Computed values

Q: What does transition-state theory on PBE0-D3(BJ) on r2SCAN+rVV10 geometries give for one Ar atom in amorphous SiBCN network in which 8% of the atoms are hydrogen (simulation cell Si₂₈B₂₄N₅₄C₈H₁₀) (remark: not checked against measurements; the glass is a bond-switching model; may hold only below about 10^5 Pa; uncertain by an order of magnitude or more; a real film may be far more permeable)?
A: The log₁₀[P/(mol m⁻¹ s⁻¹ Pa⁻¹)] for the dilute gas at 25 °C, 5-cell median is -39.0.

Q: What does ωB97M(2)//PBE0-D3(BJ) give for gaseous CoBr3?
A: The energy of the broken-symmetry triplet relative to the quintet is 75.6 kJ/mol.

Q: What does r2SCAN on r2SCAN+rVV10 geometries give for a surface Ir atom (bonded to 9 Ir, and to B of the adsorbate; 0.1 Å above the adsorbate-free surface's top heavy atom) beside reacted BH3 (split into BH (on Ir) and 2 × H (on Ir)) on uncovered (111) face of iridium (surface concentration Γ = 0.98 nm⁻²) (remark: other products may be lower)?
A: The ground-state Bader charge of Ir is -0.20 e and the QTAIM charge of Ir in the presence of the core hole, including the hole's charge is -0.34 e.

Q: What does transition-state theory on HSE06-D3(BJ)//r2SCAN+rVV10 give for trimethylgallium adsorbed on OH-terminated amorphous HfO₂ (6.7 OH nm⁻²) (1.19 nm² supercell, gas pressure 10 Pa) (remark: not checked against measurements; one patch of a glass that a learned potential made)?
A: The log10 of the equilibrium fractional coverage by the intact molecule at 250 °C, ignoring reactions is -2.8.

Q: What does ωB97M-V//ωB97X-D3(BJ) give for the gas-phase dissociative electron attachment e⁻ + TiCp(OH)3 → TiCp(OH)2 + OH⁻ (remark: not checked against measurements)?
A: The 0 K thermochemical threshold energy is 2.13 eV.

Task: estimate the rev-vdW-DF2 result for gaseous Al(C17H32N3)(Me)2 (C17H32N3 has SMILES CCN(CC)C(=NC1CCCCC1)[N-]C1CCCCC1) (from the crystal with space group C2/c, 2 formula units per primitive cell).
Answer: permanent dipole moment 4.93 D, lowest harmonic vibrational frequency 22 cm-1, d_avg(Al–N) 1.952 Å and d_avg(Al–C) 1.976 Å

Task: estimate the ωB97M(2)//PBE0-D3(BJ) result for the gas-phase reaction Pt(iPr-amd)2 + H2O → Pt(OH)(iPr-amd) + HiPr-amd (iPr-amd: N,N'-diisopropylacetamidinato) (remark: not checked against measurements).
Answer: reaction enthalpy change, ΔH_rxn (298 K) 140.3 kJ/mol

Q: What does RPBE give for the Σ11 (113) twin boundary in B20 CoSi (remark: not checked against measurements)?
A: The work of separation, W_sep is 2.99 J/m².

Task: estimate the PBEsol ΔSCF on r2SCAN+rVV10 geometries result for a C atom (bonded to 3 H and C) of intact adsorbed EtSH on clean (100) surface of silicon with p(2×2) ordering of buckled dimers (surface concentration Γ = 0.85 nm⁻²) (remark: its lab check passed, but had no case like this; at best metastable, as a reacted form is lower).
Answer: BE(C 1s) relative to E_vac of the surface prior to adsorption (single-line experimental calibration) 290.41 eV

Q: What does HISS give for O vacancy near the amorphous Al₂O₃/amorphous InGaZn₄O₇ interface (a-Al₂O₃ side of interface 1, d = 0.7 Å) (remark: one site in one model; a metastable level in HSE06; includes a wider rearrangement of the stack; the same calculation in HSE06 missed its lab check)?
A: The +1/0 CTL referenced to the VBM of amorphous InGaZn₄O₇ is 3.10 eV.

Task: estimate the HSE06 on r2SCAN geometries result for the 30° partial dislocation of Shockley type in ZnTe (zinc telluride) in F-43m, #216 (Burgers vector 1/6⟨112⟩, line along ⟨110⟩, glide plane (111), core structure: glide set, unreconstructed, dipole array with cores 20 Å apart) (remark: this method missed its lab check).
Answer: topmost filled level over both cores, measured from the top of the bulk valence band, at a bulk gap of 2.24 eV 0.64 eV and lowest unoccupied state above the bulk valence band maximum, over both dislocation cores, for a bulk band gap of 2.24 eV 2.08 eV

Task: estimate the rev-vdW-DF2 result for the reaction CNH2* → NH2* + C* on Al-terminated RuAl(100) (remark: not checked against measurements).
Answer: ΔrE for separately adsorbed species -0.78 eV

Task: estimate the r2SCAN+rVV10 result for the etch step HBr(g) → Br (on 1 Ti) + H (on 1 Si and 1 Ti) (HBr breaking its H-Br bond) on bare C54-TiSi2(001) (1.57 nm² slab cell) (remark: not checked against measurements; the surface is metastable, as it has a lower form).
Answer: product energy with respect to the separated reactants -2.23 eV

Task: estimate the CCSD(T)//ωB97X-D3(BJ) result for dissociative ionization of gaseous GeOCl₂ into GeCl₂ + O⁺ + 2 e⁻ by electron impact (remark: not checked against measurements).
Answer: 0 K thermochemical threshold energy 16.93 eV

Q: What does r2SCAN give for an O atom (bonded to 1 In, 1 Ga and 1 Zn; 3.66 Å from the defect) (the lower in shift of 2 such) at interstitial H (charge +1; as a hydroxyl; nearest metals Ga at 2.5 Å, Zn at 2.5 Å, Zn at 2.7 Å, Ga at 2.7 Å and Ga at 2.8 Å) in amorphous InGaZnO4 (remark: not checked against measurements; a learned potential made the glass; includes a lasting rearrangement of the glass; without the cell's charged background, about 0.2 eV higher per unit of positive charge; with the core hole its sign may differ)?
A: The ΔEB(O 1s, initial state) with respect to the pristine-film O average is -0.04 eV and the initial-state oxygen 1s core-electron binding energy minus that of the same atom without the defect is 0.14 eV.

Q: What does r2SCAN ΔSCF on r2SCAN+rVV10 geometries give for an O atom (in C2H4O; bonded to C, and to Si of the surface) of reacted MeCHO (turned into C2H5O2 (with OH from the slab, on Si)) on silanol-terminated SiO₂ (α-cristobalite, (101) face) with 4.9 single ≡Si–OH sites per nm² (surface concentration Γ = 0.61 nm⁻²) (remark: not checked against measurements; other products may be lower)?
A: The core-level O 1s binding-energy shift (relative to O bonded to C in gaseous MeCHO) is -0.58 eV, the initial-state part of the O 1s shift (relative to O bonded to C in gaseous MeCHO) is 0.62 eV and the final-state (screening) part of the O 1s shift (relative to O bonded to C in gaseous MeCHO) is -1.20 eV.

Task: estimate the HSE06 result for Hf on W's site beside an adatom of H in free-standing monolayer 2H-WSe2.
Answer: stable charge state at midgap Fermi level -1 e, largest stable q (signed) 0.00 e and lowest thermodynamically stable charge state -1 e

Task: estimate the HSE06//r2SCAN+rVV10 result for the removal of one surface atom as GaF(g) on HF/GaAs(110) (2.2 molecules nm⁻² adsorbed on the clean surface) (1.35 nm² slab cell) (remark: not checked against measurements; an upper bound).
Answer: ΔE_removal at the most favorable site found, with any ligands drawn from the surface 2.46 eV

Q: What does r2SCAN give for an In atom (bonded to 6 O; 3.68 Å from the defect) at an O vacancy holding one H (charge +1; as H on metal; the missing O was bonded to 3 In and 1 Zn; nearest metals Zn at 2.2 Å, In at 2.2 Å, In at 2.3 Å, In at 2.3 Å and Zn at 3.4 Å) in amorphous In-Zn oxide (In:Zn = 2:1) (remark: such values missed their lab check, which had only other elements; a learned potential made the glass)?
A: The ¹¹⁵In NMR quadrupolar coupling parameter C_Q is 218 MHz and the asymmetry parameter of the nuclear quadrupole interaction is 0.47.

Task: estimate the r2SCAN + T-matrix result for hydrogen on the carbon site in 4H-CSi in P6₃mc, #186 (4H structure, H off-center at the quasicubic C site, in the +1 charge state) (remark: not checked against measurements; the defect's scattering is probably a little low; a weak resonance can come from the cell's size).
Answer: phonon-scattering resonance frequency f_res 3.5 THz

Q: What does r2SCAN give for the extrinsic stacking fault (ESF) on (0001) in ZnO (zinc oxide) in P6₃mc, #186 (periodic images 50 Å apart) (remark: not checked against measurements)?
A: The calculated BGN is 0.090 eV, the VBM shift relative to the perfect crystal is 0.051 eV and the conduction band minimum relative to that of the pristine bulk is -0.038 eV.

Task: estimate the r2SCAN result for migration of the aluminum interstitial in W₂N (tungsten nitride) in I4₁/amd, #141.
Answer: aluminum Bader net charge in the minimum-energy state 1.63 e, magnetic moment of Al in the lowest-energy state 0.0 μ_B, relaxation volume Ω_rel of the lowest-energy state 21.2 Å^3, shortest Al–W interatomic distance in the most stable configuration 2.29 Å and shortest Al–N interatomic distance in the most stable configuration 2.70 Å

Q: What does r2SCAN molecular dynamics give for the recoil ejection of OH from the surface of hydroxylated α-Al2O3(0001), with 15.3 bridging OH per nm² (kick along the outward normal to the group OH as a whole, which has 2 O-Al bonds to the surface and whose O lies 0.86 Å below the highest atom, 1.37 nm² cell at 0 K) (remark: not checked against measurements)?
A: The estimated outward kinetic energy Ek retained by OH after ejection by a recoil of 9.031 eV is 0.56 eV and the estimated outward kinetic energy Ek retained by OH after ejection by a recoil of 9.747 eV is 1.27 eV.

Task: estimate the r2SCAN+rVV10 result for a vacuum-separated ZrO₂ (101) slab containing 8 cation planes and constructed from the non-centrosymmetric orthorhombic structure (space group Pca2_1) (P ∥ c, F⁻(ads) on the P+ face and H⁺(ads) on the P− face, 1 of each per 37 Å² cell) (remark: not checked against measurements).
Answer: percentage change from bulk in the separation of cation layers 1 and 2 (labelled from the positively polarised face) -8.5 %, percentage change from bulk in the separation of cation layers 2 and 3 (labelled from the positively polarised face) 0.5 %, percentage change from bulk in the separation of cation layers 3 and 4 (labelled from the positively polarised face) 0.0 %, percentage change from bulk in the separation of cation layers 4 and 5 (labelled from the positively polarised face) 0.5 %, percentage change from bulk in the separation of cation layers 5 and 6 (labelled from the positively polarised face) -1.8 % and percentage change from bulk in the separation of cation layers 6 and 7 (labelled from the positively polarised face) 5.1 %

Task: estimate the r2SCAN+rVV10//rev-vdW-DF2 result for the reaction CH2CCHCCH* → CH2CCHCC* + H* on Al/Rh-terminated RhAl(110) (remark: not checked against measurements).
Answer: ΔrE for separately adsorbed species 0.54 eV

Task: estimate the transition-state theory on r2SCAN+rVV10 result for the reaction [C4H9S]* + MoCl5 → Cl* + [C4H9S]MoCl4* at a full inhibitor layer of butanethiol (bound by BuSH → C4H9S* + ½ H2; 5.9 per nm²), less one molecule per cell, on clean (110) facet of Mo (1.54 nm² supercell, gas pressure 10 Pa) (remark: not checked against measurements; from a constrained structure, not a true saddle; other bonds change too; the top may be a constrained point on the way into the layer; with estimated vibrations).
Answer: lg(k_rev/s⁻¹), T = 400 °C -6.7

Q: What does RPBE give for H at the coincidence interface of Mo(110) with Ti-terminated TiN(111) (one solute atom per 0.98 nm², matched at 14:13 surface cells, rotated by 0.8°, TiN strained by 0.2% and -2.7%) (remark: not checked against measurements; an idealized interface, with no sites tried inside the TiN)?
A: The solute binding energy at the most stable site relative to an interstitial site in bulk Mo, negative if bound is -0.97 eV.

Q: What does RPBE//rev-vdW-DF2 give for the reaction HCOOH* → HCO* + OH* on W(110) (remark: not checked against measurements)?
A: The ΔrE for separately adsorbed species is -1.38 eV.

Q: What does r2SCAN ΔSCF on r2SCAN+rVV10 geometries give for a surface Ta atom (bonded to 5 N, and to Si of the adsorbate; 0.6 Å below the adsorbate-free surface's top heavy atom) beside reacted SiH2Cl2 (split into ClH2Si (on Ta) and Cl (on Ta)) on clean, distorted cubic TaN(100) surface (surface concentration Γ = 0.65 nm⁻²) (remark: its lab check passed, but had no case like this; the thin slab distorts; the surface is metastable, as it has a lower form; the slab is probably too thin, so it may be 0.4 eV off; other products may be lower)?
A: The Ta 4f7/2 chemical shift referenced to the substrate's own Ta 4f7/2 line is -0.43 eV, the initial-state term of ΔEB(Ta 4f7/2) relative to the substrate line is -0.55 eV and the ΔBE_final(Ta 4f7/2) vs. substrate peak is 0.12 eV.

Q: What does HSE06//r2SCAN+rVV10 give for the reaction HF(g) → HF(surface, split or whole) on initially bare Si0.5Ge0.5(100), with buckled dimers (p(2×2)), after adsorbing 1.6 HF per nm² (1.23 nm² cell) (remark: r2SCAN+rVV10 missed its lab check on metals; one random arrangement of the alloy)?
A: The mean ΔE_rxn from zero up to this coverage is -2.48 eV and the average reaction energy from 0.8 per nm² to this coverage is -2.54 eV.

Task: estimate the PBE0-D3(BJ)/SMD//B3LYP-D4 result for Si–C bond cleavage in Si(CH₂SiH₃)F₂-CH₂SiH₃ (SiC or SiCO cluster model) via acid hydrolysis with H₃O⁺ in water (3 extra explicit H2O, [etchant] = 1 M, direct route, no adduct) (remark: this method missed its lab check; probably too high, as the hydronium must stay beside the bond).
Answer: Δ‡G at 25 °C (greatest increase from the reactants or any preceding local minimum) 198.7 kJ/mol and log10 of the pseudo-first-order Eyring rate constant per bond in s⁻¹ at 25 °C and 1 mol/L etchant -22.0

Q: What does PBEsol on rescaled r2SCAN geometries give for a freestanding 0.61 nm thick membrane with (111) surface orientation, made of TiN (titanium nitride) in Fm-3m, #225 (thickness 5 atomic layers, two Ti-terminated surfaces, T = 300 K, I ∥ [1-21]) (remark: not checked against measurements)?
A: The ballistic Landauer conductance per unit width at μ − EF = -0.2 eV is 6.70 G₀/nm, the ballistic Landauer conductance per unit width at μ − EF = -0.1 eV is 6.23 G₀/nm, the ballistic Landauer conductance per unit width at μ − EF = +0.1 eV is 5.29 G₀/nm and the ballistic Landauer conductance per unit width at μ − EF = +0.2 eV is 5.85 G₀/nm.